Computed values

Ag2GaBS4 [I-4], (100) surface, 11.0 Å film
functional: PBEsol
ionization energy: 5.70 eV

orthorhombic Mg3V2O8 [#64], Pt incorporated on the Mg sublattice (site 1 of 2), substituted fraction x = 1/6
functional: PBEsol
lattice constant a: 6.164 Å
lattice constant b: 11.51 Å
lattice constant c: 8.234 Å
mean distance from the doped site to its 6 nearest neighbours: 2.133 Å
change in volume per atom: 1.951 %

NbRhAs2 [Pnma]
functional: r2SCAN
density of states within about 0.4 eV of the Fermi level: 0.465 states/eV per atom

monoclinic Ba4Bi2O [#11], neutral Bi vacancy (11-fold site), cell size N_atoms = 28
functional: r2SCAN
mean outward shift of the defect site's first shell of neighbours: 0.046 Å
largest shift of a host atom: 0.356 Å

orthorhombic Ba2Ga3Sn5 [#21]
functional: HSEsol
density of states within about 0.4 eV of the Fermi level: 0.342 states/eV per atom

orthorhombic Co5Pt6Ni [#71]
functional: PBEsol
bulk modulus: 252 GPa

CsHO [Pnma], (100) surface, 11.0 Å film
functional: PBEsol
electron affinity: 0.78 eV

tetragonal MoPt5Cu4 [#123], (101) surface, 10.9 Å thick film
functional: r2SCAN+D3(BJ)+SOC
work function: 4.99 eV

HfTi2C2 [R-3m]
functional: r2SCAN
density of states within about 0.2 eV of the Fermi level: 0.564 states/eV per atom

2H-NbS2 [P63/mmc], Se substituting for S, 1 in 16
functional: rVV10
remark: doubtful: the cells may differ in a second way, such as a distortion that only some of them made, so their differences needn't come from the stated change
density of states within about 0.4 eV of the Fermi level: 0.693 states/eV per atom

Hf5In2, (100) slab, ~13 Å slab cut parallel to {211} of the cubic parent structure, with Nb occupying the outermost Hf sites
functional: PBEsol
mean distance to the nearest neighbour: 2.917 Å
height between the outermost atoms: 10.31 Å
distance from a replaced site to the nearest atom of the rest of the film: 2.764 Å

L12 Pt3Ag, Rh incorporated on the Ag sublattice, substituted fraction x = 1/8
functional: r2SCAN
lattice constant a: 3.961 Å
mean distance from the doped site to its 12 nearest neighbours: 2.769 Å
change in volume per atom: -0.576 %

monoclinic ZnWO4, Fe incorporated on the Zn sublattice, substituted fraction x = 1/4
functional: PBEsol
substitution energy: 1.20 eV

VRuCoGa [P4mm]
functional: PET-OMat-S (machine-learned potential)
lowest optical phonon at the zone centre (negative if imaginary): 151.5 cm⁻¹

PtTa2S4Se2, Br incorporated on the Se sublattice in a sheet, substituted fraction x = 1/10
functional: r2SCAN
density of states within about 0.4 eV of the Fermi level: 0.126 states/eV per atom

Cu3P [P63cm], Sn substituting for P, 1 in 6
functional: r2SCAN
density of states within about 0.4 eV of the Fermi level: 0.171 states/eV per atom